crystal & symmetry & case & method & remark & result \\
\hline
triclinic In₅AlN₅As & P1, no. 1 & point defect Cd_{In} (site 3 of 5), 1 of 10 replaced & PBEsol & - & electronic density of states near the Fermi level (within about 0.4 eV) 0.065 states/eV per atom \\
tetragonal TaVMn₂Ir₂Al₂ & P4̄m2, no. 115 & neutral point defect Ir_{V}, supercell of 32 atoms & vdW-DF-cx & - & electronic density of states near the Fermi level (within about 0.4 eV) 0.359 states/eV per atom \\
orthorhombic Sc₃Te₄ & Cmmm, no. 65 & neutral point defect V_{Sc} (site 2 of 2), supercell of 28 atoms & r2SCAN & - & electronic density of states near the Fermi level (within about 0.4 eV) 0.209 states/eV per atom \\
monoclinic W₂GeSi₃ & P2₁/m, no. 11 & - & r2SCAN & - & electronic density of states near the Fermi level (within about 0.4 eV) 0.121 states/eV per atom \\
fluorite-type cobalt disilicide & Fm3̄m, no. 225 & point defect Ge_{Co}, 1 of 8 replaced & PBEsol & - & electronic density of states near the Fermi level (within about 0.4 eV) 0.234 states/eV per atom \\
hexagonal Ta₄InC₂P & P6̄m2, no. 187 & neutral point defect P_{C}, supercell of 32 atoms & r2SCAN & - & electronic density of states near the Fermi level (within about 0.4 eV) 0.367 states/eV per atom \\
Pu5Os3 & C2/c & Hf substituting for Pu (6-fold site), 1 in 20 & PBEsol & - & electronic density of states near the Fermi level (within about 0.4 eV) 2.745 states/eV per atom; spin polarization around the Fermi energy 75.40 %; total magnetic moment per cell 91.24 μB; largest atomic spin magnetic moment 4.563 μB \\
monoclinic Zr₈C₃N₂ & C2/m, no. 12 & point defect O_{C} (site 2 of 2), 1 of 6 replaced & HSE06 & - & electronic density of states near the Fermi level (within about 0.4 eV) 0.355 states/eV per atom \\
orthorhombic Au₃Al₂ & Pnma, no. 62 & - & PBEsol & - & electronic density of states near the Fermi level (within about 0.4 eV) 0.225 states/eV per atom \\
tetragonal CaIr₂Ge₂ & I4/mmm, no. 139 & point defect Pt_{Ir}, 1 of 10 replaced & HSE06 & - & electronic density of states near the Fermi level (within about 0.4 eV) 0.229 states/eV per atom \\
tetragonal PdAu₂In & P4/mmm, no. 123 & - & LDA & - & electronic density of states near the Fermi level (within about 0.4 eV) 0.405 states/eV per atom \\
orthorhombic Pt₃Ge₂ & Cmcm, no. 63 & point defect Re_{Pt} (10-fold site), 8.33% Re doping & LDA & - & electronic density of states near the Fermi level (within about 0.4 eV) 0.437 states/eV per atom \\
NiSnSb & Pmn21 & - & PBEsol & - & electronic density of states near the Fermi level (within about 0.4 eV) 0.369 states/eV per atom \\
Pd2AuZn3 & P4/mmm & - & HSE06 & - & electronic density of states near the Fermi level (within about 0.4 eV) 0.248 states/eV per atom \\
LaScCu4 & P6/mmm & - & r2SCAN+SOC & - & electronic density of states near the Fermi level (within about 0.4 eV) 0.658 states/eV per atom \\
cubic HfMoCr₄ & F4̄3m, no. 216 & point defect Zr_{Hf}, 1 of 4 replaced & r2SCAN+SOC & - & electronic density of states near the Fermi level (within about 0.4 eV) 0.992 states/eV per atom \\
hexagonal Si₃C & P6̄m2, no. 187 & point defect O_{C}, 1 of 8 replaced & BEEF-vdW & - & electronic density of states near the Fermi level (within about 0.4 eV) 0.098 states/eV per atom \\
YZnGa & P63mc & Al substituting for Zn, 1 in 8 & PBEsol & - & electronic density of states near the Fermi level (within about 0.4 eV) 0.323 states/eV per atom \\
monoclinic Ba₂Ir₃O₈ & C2/m, no. 12 & point defect Cl_{O} (site 2 of 3), 1 of 16 replaced & r2SCAN+D3(BJ)-ATM & doubtful: the average over energy may be far from the value at the Fermi level itself, and can even change the other way & electronic density of states near the Fermi level (within about 0.4 eV) 0.388 states/eV per atom \\
monoclinic In₅AlN₃As₃ & Cm, no. 8 & neutral point defect V_{N} (site 2 of 3), supercell of 36 atoms & PBEsol & - & electronic density of states near the Fermi level (within about 0.4 eV) 0.133 states/eV per atom \\
HfIr2Zn & Fm-3m & - & PBEsol & doubtful & electronic density of states near the Fermi level (within about 0.4 eV) 0.166 states/eV per atom \\
rhombohedral Mg₃Pd₄Sb & R3̄m, no. 166 & - & rVV10 & - & electronic density of states near the Fermi level (within about 0.4 eV) 0.320 states/eV per atom \\
tetragonal V₅Ga₃ & I4̄m2, no. 119 & neutral point defect Vac_{Ga} (next to 2 Ga and 10 V), supercell of 32 atoms & r2SCAN+D3(BJ) & - & electronic density of states near the Fermi level (within about 0.4 eV) 0.726 states/eV per atom \\
hP12-WB2 & P63/mmc & Co substituting for W, 1 in 16 & PBEsol & - & electronic density of states near the Fermi level (within about 0.4 eV) 0.295 states/eV per atom \\